DFT results

diffusion of Br along the Σ11 (113)[1-10] symmetric tilt GB in fcc Rh | DFT-PBEsol (remark: the same calculation in r2SCAN missed its lab check) | energy of the substitutional Br above the most stable state of Br there: 0.00 eV | energy of the pair of substitutional Br and a vacancy on Rh sites above the most stable state of Br there: 0.68 eV | energy of the Br interstitial or interstitialcy above the most stable state of Br there: 2.81 eV